Simulation summary

Calculations on Pt₂PdFe₉ (P4/mmm) (-0.5% [001] uniaxial strain) with TM yield a magnetic moment per atom of 2.11 Bohr magnetons per atom. With PBE0, we obtain for ScInGaCrO₆ (R3) a magnetic moment per atom of 0.30 Bohr magnetons per atom. Calculations on Sr₂Cu₂CoO₂Se₂ (I4/mmm) with r2SCAN meta-GGA yield a magnetic moment per atom of 0.26 Bohr magnetons per atom. With mBEEF, we obtain for GdH3 (P63/mmc) a magnetic moment per atom of 1.75 Bohr magnetons per atom. With OFR2, we obtain for Cr2TiW2N5 (P3m1) a magnetic moment per atom of 0.22 Bohr magnetons per atom. Calculations on TlNiRhCl₆ (P3̄1m) with rev-vdW-DF2 yield a magnetic moment per atom of 0.22 Bohr magnetons per atom. With DFT-LDA, we obtain for Sc₂IrCo (P4/mmm) (remark: doubtful: the smearing may have much effect on the result) a magnetic moment per atom of 0.00 Bohr magnetons per atom. Calculations on Ti₃Co₅ (P4/mmm) with DFT-LDA yield a magnetic moment per atom of 0.55 Bohr magnetons per atom. Calculations on Hf₄Cr₃C₂N₅ (R3m) with rMS-RPBEl yield a magnetic moment per atom of 0.53 Bohr magnetons per atom. With DFT (PBEsol), we obtain for caesium manganese bromide (P6₃/mmc) (-2% isotropic strain within the (0001) plane) (remark: not the ground state) a magnetic moment per atom of 1.00 Bohr magnetons per atom. Calculations on cubic FeZrF₆ with HSE06 hybrid DFT yield a magnetic moment per atom of 0.50 Bohr magnetons per atom. With DFT (PBEsol), we obtain for La₂FeAlO₆ (Fm3̄m) (remark: doubtful) a magnetic moment per atom of 0.10 Bohr magnetons per atom.